DFT results

Within DFT (r2SCAN), MnPd5In4 (P4/mmm) is found to have a net magnetization of 0.45 μB per atom.
C₆H₆CoN₈O₄ (C2/c) was studied in r2SCAN+rVV10, where its mean atoms-in-molecules (AIM) charge on Co equals 1.46 e, its mean atoms-in-molecules (AIM) charge on C equals 1.06 e, its mean atoms-in-molecules (AIM) charge on O equals -1.26 e, its mean atoms-in-molecules (AIM) charge on N equals -0.46 e and its mean atoms-in-molecules (AIM) charge on H equals 0.16 e.
Within DFT (r2SCAN), recoil-free γ-ray resonance absorption by iridium-193 in ZrFeIrIn (F4̄3m) is found to have an isomeric shift of iridium referred to Ir metal of 0.42 mm/s.
Within DFT (r2SCAN), Ba2IrF8 (C2/m) is found to have a largest magnetic moment from the spin density integrated over an atomic sphere of 0.50 μB.
NiPt3Cu12 (P4/mmm) was studied in DFT (r2SCAN), where its 3d-projected electron count per Ni site in the occupied bands equals 9.0, its occupied Ni 3d band centre relative to EF equals -1.18 eV, its 5d-projected electron count per Pt site in the occupied bands equals 9.3, its occupied Pt 5d band centre relative to EF equals -3.17 eV, its 3d-projected electron count per Cu site in the occupied bands equals 9.8 and its occupied Cu 3d band centre relative to EF equals -2.57 eV.
Within r2SCAN+rVV10 shifted to the HSE06 gap, Ba5P3H (P63/mcm) is found to have a static index of refraction (electronic only) of 2.88, an electronic dielectric constant of 8.27, a refractive index at a wavelength of 589 nm of 3.54, a Δn(λ → ∞) of 0.071, a birefringence (λ = 589 nm) of 0.606 and a direct absorption edge (α = 1 μm⁻¹) of 1.50 eV.
MnFe₂AlC (C2/m) was studied in DFT (r2SCAN), where its volume per atom equals 11.5 Å³/atom.
CsRbSnCl₄ (I4mm) was studied in r2SCAN + SOC, where its r2SCAN band gap with spin-orbit coupling equals 1.52 eV.
LaNi₃CuAl (P2/m) was studied in DFT (r2SCAN), where its G-modulus equals 50.2 GPa, its elastic modulus equals 133 GPa, its Poisson coefficient equals 0.32, its crystal density equals 7.46 g/cc, its bulk modulus under hydrostatic loading equals 123 GPa and its elastic anisotropy index Aᵁ equals 0.27.
HgCr(SeO₄)₂ (C2/m) was studied in hybrid DFT (HSE06), where its calculated Eg^dir equals 1.50 eV and its calculated Eg (with SOC) equals 1.16 eV.
Within DFT (r2SCAN), Na₃Ta₂NbN₆ (C2/m) is found to have a volume per atom of 11.9 Å³/atom.
ScP₅ (P2₁/m) was studied in r2SCAN shifted to the HSE06 gap, where its calculated excess of the optical onset over the energy gap equals 0.49 eV, its direct absorption edge (α = 10 μm⁻¹) equals 2.01 eV, its direct optical absorption coefficient α at λ = 589 nm equals 12 per μm and its ideal solar cell efficiency η (thickness L = 0.5 μm, direct absorption) equals 15.9 %.